First-principles data

cyclo[CCCH2CHCCCHCH2] adsorbed on Ir(211)
functional: rev-vdW-DF2
minimum adsorbate–surface C–Ir distance: 2.09 Å
max. C-C bond length (adsorbate): 1.54 Å

CH2CCCHCHCH on Al/Ir-terminated IrAl(110)
functional: rev-vdW-DF2
minimum adsorbate–surface C–Ir distance: 2.06 Å
minimum adsorbate–surface C–Al distance: 2.32 Å
max. C-C bond length (adsorbate): 1.47 Å

COH adspecies on the Si-terminated (011) surface of IrSi (cell axes b < a < c)
functional: rev-vdW-DF2
minimum adsorbate–surface C–Ir distance: 1.94 Å
d_C–O of the adsorbed species: 1.31 Å
d_O–H of the adsorbed species: 0.98 Å